Within r²SCAN on a learned potential's paths, C diffusion via vacancies in rock-salt HfC (Fm3̄m, cubic) (path: the easiest) is found to have a migration energy barrier of 5.10 eV.

Within CCSD(T) embedded in RPA+, migration of the Br interstitial in bixbyite In₂O₃ (charge state +1) (remark: this method missed its lab check) is found to have a 3D migration barrier of 1.17 eV.

V_La-mediated Ca_La diffusion in hexagonal La₂O₃ (charge state -4) was studied in r²SCAN (remark: The guest and the vacancy have formal charges of one sign, so they may repel, and be kept together only by the definition), where its barrier to migration along the (0 0 1) plane equals 1.61 eV, its highest solute-jump saddle-point energy Esp equals 1.61 eV and its upper bound to the energy barrier for migration in three dimensions equals 1.68 eV.

Migration of the Pt interstitial in zinc-blende CdTe (charge state 0) was studied in HSE06 (remark: this method missed its lab check), where its 3D migration barrier equals 0.51 eV.

Within r²SCAN, migration of the Ge interstitial in bulk 2H-WS₂ (charge state 0) (remark: r2SCAN's barrier changed by -0.12 eV from the smaller supercell to the larger, so it may not be converged in the cell's size) is found to have a barrier to migration along the (0 0 1) plane of 0.67 eV.

Within HSE06 on a learned potential's paths, Sc migration by the vacancy mechanism in ScAlN2 (Pmc21) (charge: 3, path: the easiest) is found to have a migration energy barrier of 1.83 eV.

Within RPA+ on HSE06's orbitals, H migration by the interstitial mechanism in ZrO2 (tetragonal, charge +1) (remark: this method missed its lab check) is found to have a 3D migration barrier of 0.36 eV.

Within RPA+ on HSE06's orbitals, migration of the Fe interstitial in zinc-blende BAs (charge state 0, unpaired electrons: 2) (remark: this method missed its lab check) is found to have a 3D migration barrier of 2.10 eV.